DFT results

With DFT-LDA, we obtain for a neutral Se vacancy (site 3 of 3) in Al4Se3S (P3m1) (32-atom cell, from the pure elements) (remark: doubtful: it includes the strain energy of another functional's geometry) a formation enthalpy of 3.26 eV.
With DFT (PBEsol), we obtain for ordered Ga0.6Al0.4Sb (R3m) an atomic volume of 28.9 Å^3/atom.
With DFT (PBE), we obtain for the (110) surface of LiMgPdHg (F-43m) (4.6 Å film) a DOS near EF (about ±0.2 eV) of 0.318 states/eV per atom.
With PBE+D3(BJ), we obtain for a two-dimensional (2D) nanosheet of ordered TiCl1.5Br1.5 (R3) (2 layers) an energy of cleavage of 0.25 J/m2.
With r2SCAN meta-GGA, we obtain for Vac_Zr[0] in Ba2 O6 Sn1 Zr1 (Fm-3m) (40-atom cell, from the pure elements) (remark: doubtful: it includes the strain energy of another functional's geometry) a formation enthalpy of 18.06 eV.
With PET-OMAD-S (machine-learned potential), we obtain for the (010) face of ordered In0.25Al0.75N (Cm) (6.4 Å film) a γ_surf of 1.88 J/m2.
With DFT (PBE), we obtain for the (010) face of ordered W0.5Mo0.5Si2 (Cmmm) (15.7 Å film) a mean nearest-neighbor separation of 2.578 Å, a slab thickness between the outermost nuclei of 14.26 Å and a minimum nearest-neighbour distance of 2.522 Å.
Calculations on Te_S (next to 2 Sn and 1 Ti) in S8 Sn3 Ti1 (R-3m) (1 in 16) with r2SCAN meta-GGA yield a substitution energy E_sub of 0.82 eV.
Calculations on the (100) face of C6 Mo1 Ta5 (C2/m) (4.7 Å film) with PET-OMat-S (machine-learned potential) yield a γ_surf of 2.89 J/m2.
Calculations on the (010) face of C1 N3 Nb2 V2 (Cm) (6.1 Å film) with DFT (PBE) yield a DOS near EF (about ±0.2 eV) of 0.567 states/eV per atom.
With DFT (PBEsol), we obtain for the (11-20) face of hexagonal close-packed lutetium (10.4 Å film) a γ_surf of 1.26 J/m2.
With DFT-LDA, we obtain for a two-dimensional (2D) nanosheet of Pt2 S1 Se2 Te1 (P3m1) (3 layers) a DOS near EF (about ±0.2 eV) of 0.254 states/eV per atom.
With AM05, we obtain for Hf2 Mo1 Si8 Ti1 (P2) an atomic volume of 14.5 Å^3/atom.
With B3LYP, we obtain for O_P (site 1 of 3) in Al5 As3 Ga1 P3 (P3m1) (1 in 9) (remark: doubtful) a net spin magnetisation per cell of 0.500 μ_B and a largest local spin magnetic moment μ_spin of 0.075 μ_B.
Calculations on the (001) face of C1 N2 Zr3 (I4/mmm) (14.0 Å film) with PET-OMat-S (machine-learned potential) yield a γ_surf of 0.97 J/m2.
With DFT (PBE), we obtain for the (110) face of ordered AlP0.5As0.5 (Pmn21) (6.8 Å film) a VBM depth below vacuum of 5.43 eV.
Calculations on Ga3Al2P3As2 (Imm2) with SevenNet-l3i5 (machine-learned potential) yield an atomic volume of 21.8 Å^3/atom.
Calculations on Mo3 S4 Se4 Ta1 (P3m1) with optB88-vdW yield a DOS near EF (about ±0.4 eV) of 0.205 states/eV per atom.
Calculations on Be1 Co1 (Pm-3m) with rSCAN yield a magnetic moment per atom of 0.23 Bohr magnetons per atom.
With PBE+D3, we obtain for a two-dimensional (2D) nanosheet of ordered Sb2Se0.5S2.5 an electron affinity χ of 5.06 eV.
Calculations on a (10-10)-oriented film of gallium(III) arsenide (about 10 Å thick, with N for the outermost As) with HSE06@PBE yield a VBM depth below vacuum of 5.10 eV.
Calculations on Cd1 S1 Se4 Zn4 (Imm2) with HSE06@PBE yield a theoretical smallest direct gap of 2.048 eV.
Calculations on a two-dimensional (2D) nanosheet of Cr2 S1 Se1 Te4 V1 with DFT (PBEsol) (remark: doubtful) yield a DOS near EF (about ±0.4 eV) of 0.692 states/eV per atom, a spin polarisation near the Fermi level of 12.71 % and a largest local spin magnetic moment μ_spin of 1.603 μ_B.
Calculations on a sheet of Bi2Te2Se (under -1% of biaxial strain in its plane) with DFT (PBEsol) yield an electron affinity χ of 4.43 eV.